{"formula": "monoclinic ordered Ga₀.₅Al₁.₅O₃", "sg": "Cm", "xc": "MACE-MPA-0 (machine-learned potential)", "formation energy [eV per atom]": -2.9}
{"formula": "Hg3Zn2SeTe4", "sg": "Cm", "xc": "PBEsol", "lattice constant a [Å]": 7.657, "lattice constant b [Å]": 4.420, "lattice constant c [Å]": 18.30}
{"formula": "BaFe₂As₂", "case": "(101)-cut slab, around 8 angstroms thick, outermost arsenic swapped out for bismuth", "xc": "PBE", "remark": "doubtful: the cells may be in different spin or electronic states, so their differences needn't come from the stated change", "mean distance to the nearest neighbour [Å]": 2.616, "height between the outermost atoms [Å]": 6.848, "distance from a replaced site to the nearest atom of the rest of the film [Å]": 2.670}
{"formula": "orthorhombic WVO₄", "sg": "Cmmm", "case": "(010) face, 6.9 Å slab", "xc": "PBE", "surface energy [J/m²]": 0.7}
{"formula": "monoclinic NiPS₃", "sg": "C2/m", "case": "V_S× center (site 1 of 2), 30-atom host supercell", "xc": "LDA", "net spin moment of the cell [μB]": 0.014, "largest spin moment on one atom [μB]": 0.826}
{"formula": "monoclinic Na₃Li₃Cl₄I₂", "sg": "P2/m", "case": "V_Cl× center (site 2 of 2), 24-site supercell, all Δμ = 0 relative to the elemental phases", "xc": "AM05", "remark": "doubtful: it includes the strain energy of another functional's geometry", "formation energy [eV]": 4.2}
{"formula": "M'-YTaO₄", "sg": "P2/c", "case": "Taᵢ× center, 24-site supercell, all Δμ = 0 relative to the elemental phases", "xc": "MACE-MPA-0 (machine-learned potential)", "formation energy [eV]": 5.4}
{"formula": "hexagonal Ge₅Si", "sg": "P6₃mc", "case": "Liᵢ× center, 48-atom host supercell", "xc": "GFN1-xTB (tight binding)", "theoretical gap between filled and empty levels [eV]": 0.000}
{"formula": "trigonal GaAl₃N₃P", "sg": "P3m1", "case": "Zn_Al center (site 3 of 3), doped with 8.33% zinc", "xc": "PBE", "lattice constant a [Å]": 3.278, "lattice constant c [Å]": 11.05, "mean distance from the doped site to its 3 nearest neighbours [Å]": 2.072, "change in volume per atom [%]": 0.159}
{"formula": "orthorhombic Ba₂SrTi₃O₉", "sg": "Amm2", "case": "V_Ti× center (site 1 of 3), 30-atom host supercell", "xc": "PBE+U", "net spin moment of the cell [μB]": 4, "largest spin moment on one atom [μB]": 0.423}
{"formula": "MgInAlO4", "sg": "Imma", "case": "neutral O vacancy (next to 2 Al, 1 In and 1 Mg), 28-atom cell", "xc": "PBEsol", "mean outward shift of the defect site's first shell of neighbours [Å]": -0.009, "largest shift of a host atom [Å]": 0.710}
{"formula": "monoclinic ordered NiGe₀.₅Si₀.₅", "sg": "P2₁", "case": "(100) face, 9.3 Å slab", "xc": "PW91", "work function [eV]": 4.5}
{"formula": "ordered Hf₀.₅Zr₀.₅Si", "case": "(010)-cut slab, ~11 Å thick, indexed on the ordered crystal's axes, outermost Zr replaced by Ti", "xc": "PBE", "work function [eV]": 4.2}
{"formula": "Ga4AlP5", "sg": "R3m", "case": "(11-20) surface, 5.8 Å film", "xc": "r2SCAN", "surface energy [J/m²]": 1.0}
{"formula": "monoclinic CaCdCl₄", "sg": "C2/m", "case": "two-dimensional structure, 2-layer slab", "xc": "HSE06@PBE", "theoretical band gap [eV]": 5.3}
{"formula": "monoclinic ordered W₀.₅Mo₀.₅Se₁.₇₅Te₀.₂₅", "sg": "Cm", "xc": "HSE06", "theoretical widest gap near the Fermi level [eV]": 1.388, "theoretical gap between filled and empty levels [eV]": 1.388}